First-principles data

| Formula | Space group | Method | Width of hyperbolic range [eV] | Mean interband ε2 from 800 to 2500 nm |
|---|---|---|---|---|
| La3Rh2Pd2Ge4 | Immm | DFT-r2SCAN | 0.00 | 35 |
| La2Rh5Cu2In | P4/mbm | DFT-r2SCAN | 0.00 | 44 |
| Ca2PdGa5 | Cmcm | DFT-r2SCAN | 0.00 | 47 |
| ScMg2Zn | Cmcm | DFT-r2SCAN | 0.00 | 34 |
| Rh6Ga5 | Immm | DFT-r2SCAN | 0.00 | 18 |
| CaRhCuGe2 | I-4m2 | DFT-r2SCAN | 0.00 | 30 |
| La3CuGa10 | Pmmm | DFT-r2SCAN | 0.00 | 35 |
| La2NiAuC | P4/mmm | DFT-r2SCAN | 0.00 | 25 |